DFT results

compound & space group & system & method & remark & result \\
\hline
GeSi$_2$ & #141 & uniaxial strain ∥ [100]: -2% & PET-OMat-S (machine-learned potential) & - & average κ$_L$ at 300 K 61.39 W/(m K); phonon thermal conductivity perpendicular to the c-axis at 300 K 70.41 W/(m K); κ$_L$ along the c axis at 300 K 43.37 W/(m K); orientation-averaged phonon thermal conductivity at 300 K for isotopically pure material 71.01 W/(m K) \\
Al$_3$GaInN$_5$ & #160 & +1.5% isotropic strain within the (0001) plane & PET-OMAD-S (machine-learned potential) & - & average κ$_L$ at 300 K 67.66 W/(m K); phonon thermal conductivity perpendicular to the c-axis at 300 K 87.90 W/(m K); orientation-averaged phonon thermal conductivity at 300 K for isotopically pure material 69.19 W/(m K) \\
ZnBeSeTe & #156 & P = 1.5 GPa & r²SCAN & - & average κ$_L$ at 300 K 22.27 W/(m K); phonon thermal conductivity perpendicular to the c-axis at 300 K 24.20 W/(m K); κ$_L$ along the c axis at 300 K 18.41 W/(m K); orientation-averaged phonon thermal conductivity at 300 K for isotopically pure material 24.55 W/(m K) \\
Al$_2$InSc$_2$N$_5$ & #166 & - & PET-MAD-S 1.6 (machine-learned potential) & doubtful: the k-mesh, or the interpolation on it, may be too coarse & average κ$_L$ at 300 K 9.987 W/(m K); κ$_L$ along the c axis at 300 K 7.256 W/(m K); orientation-averaged phonon thermal conductivity at 300 K for isotopically pure material 9.992 W/(m K) \\
In$_4$GaAsBi$_4$ & #160 & - & r²SCAN & doubtful; metallic, and in good metals electrons carry most of the heat; the lattice part leaves out scattering by electrons, so may be too high & average κ$_L$ at 300 K 3.506 W/(m K); κ$_L$ along the c axis at 300 K 2.626 W/(m K); orientation-averaged phonon thermal conductivity at 300 K for isotopically pure material 3.510 W/(m K) \\
AlInN$_2$ & #166 & P = 12 GPa & PBEsol & doubtful & average κ$_L$ at 300 K 21.10 W/(m K); κ$_L$ along the c axis at 300 K 20.54 W/(m K); orientation-averaged phonon thermal conductivity at 300 K for isotopically pure material 21.14 W/(m K) \\
t-VLaO$_4$ & - & uniaxial strain ∥ [001]: +3% & PET-OMAD-S+D3(BJ) (machine-learned potential) & - & average κ$_L$ at 300 K 2.477 W/(m K); phonon thermal conductivity perpendicular to the c-axis at 300 K 2.126 W/(m K); κ$_L$ along the c axis at 300 K 3.180 W/(m K); orientation-averaged phonon thermal conductivity at 300 K for isotopically pure material 2.479 W/(m K) \\
ZnHg3Se4 & P-43m & - & PET-MAD-S 1.6+D3(BJ) (machine-learned potential) & - & average κ$_L$ at 300 K 0.516 W/(m K); orientation-averaged phonon thermal conductivity at 300 K for isotopically pure material 0.516 W/(m K) \\